Ca₂NiRhGe₂ (#115) / r²SCAN / states at the Fermi level per eV per atom of its element (Ca 3d): 0.46 / states at the Fermi level per eV per atom of its element (Ni 3d): 0.53 / states at the Fermi level per eV per atom of its element (Rh 4d): 0.61 / states at the Fermi level per eV per atom of its element (Ge 4s): 0.028 / states at the Fermi level per eV per atom of its element (Ge 4p): 0.49